Task: estimate the DFT-HSE06 result for carbon substituting for oxygen next to an oxygen monovacancy (C(O)–V(O)) in ferroelectric orthorhombic HfO2 (charge -1, spin 1/2, on the O site with 3 Hf at a mean 2.10 Å and the O site with 4 Hf at a mean 2.18 Å, about C1 symmetry, nucleus: O with 3 Hf at 2.03 to 2.15 Å, 3.24 Å from the atom with the most spin) (remark: this charge is never the stable one; the electron may be partly the host's own).
Answer: net p spin on the atom (in its PAW sphere) 0.016 electrons